{"formula": "Sc2O", "sg": "I41/amd", "xc": "r²SCAN", "volume per atom [Å3/atom]": 15.5}